According to rev-vdW-DF2//r2SCAN+rVV10, Hf(NEtMe)4 adsorbed on dried amorphous SiO2, with strained, exposed Si and 1.4 free OH per nm² (molecularly adsorbed at 0.69 per nm²) (remark: the same calculation in r2SCAN+rVV10 missed its lab check; one small patch, and a learned potential made the glass; the surface is metastable, as it has a lower form; at best metastable, as a reacted form is lower in r2SCAN+rVV10) has an E_slab+ads − E_slab − E_ads,free of -1.63 eV.